Calculated properties

Q: What does PBEsol on HSE06 geometries give for the O–Mo complex (O<sub>i</sub>–Mo<sub>In</sub>) in bixbyite In<sub>2</sub>O<sub>3</sub> [Ia-3, No. 206] (net charge 0, electron spin 1/2, host In site with 6 bonds to O averaging 2.19 Å, symmetry close to C1)?
A: The combined contribution of all indium atoms to the net spin magnetisation is 0.14 electrons, the combined contribution of all molybdenum atoms to the net spin magnetisation is 0.59 electrons and the combined contribution of all oxygen atoms to the net spin magnetisation is 0.28 electrons.